Computed values

InMoO4 (space group Cmmm) | r2SCAN+U | modulus of elasticity in shear: 88 GPa | E: 232 GPa
Sc2Zr3C4 (space group C2/m) | DFT (r2SCAN) | modulus of elasticity in shear: 118 GPa | E: 284 GPa
La2Al3Sn (space group P6/mmm) | DFT (r2SCAN) | modulus of elasticity in shear: 49 GPa | E: 118 GPa
Sc6MgRu5 (space group Immm) | DFT (r2SCAN) | modulus of elasticity in shear: 51 GPa | E: 134 GPa
K5Bi2Sb2 (space group C2/m) | r2SCAN+rVV10 | modulus of elasticity in shear: 10 GPa | E: 24 GPa
Sc4SeS4 (space group C2/m) | DFT (r2SCAN) | modulus of elasticity in shear: 49 GPa | E: 120 GPa
CsPN2 (space group C2/c) | DFT (r2SCAN) | modulus of elasticity in shear: 19 GPa | E: 49 GPa
Ba4Ir3O10 (space group P21/c) | DFT (r2SCAN) | modulus of elasticity in shear: 42 GPa | E: 112 GPa
Tb2MnSe4 (space group Fd-3m) | DFT (r2SCAN) | modulus of elasticity in shear: 21 GPa | E: 57 GPa
ditantalum carbide (Ta2C) (space group P-31m) | DFT (r2SCAN) | modulus of elasticity in shear: 150 GPa | E: 382 GPa
YCu3O2(SeO3)2Cl (space group Pmmn) | r2SCAN+U | modulus of elasticity in shear: 35 GPa | E: 94 GPa
SrAl2Sb2O7 (space group R32) | r2SCAN+rVV10 | modulus of elasticity in shear: 28 GPa | E: 73 GPa
Ca4Cd3Pb (space group I4/mmm) | DFT (r2SCAN) | modulus of elasticity in shear: 26 GPa | E: 62 GPa
LuWO4 (space group P2/c) | r2SCAN+U+rVV10 | modulus of elasticity in shear: 78 GPa | E: 204 GPa
Sb5S8 (space group F-43m) | r2SCAN+rVV10 | modulus of elasticity in shear: 4 GPa | E: 11 GPa
CaTm3Mn4Si4 (space group P4mm) | DFT (r2SCAN) | modulus of elasticity in shear: 59 GPa | E: 143 GPa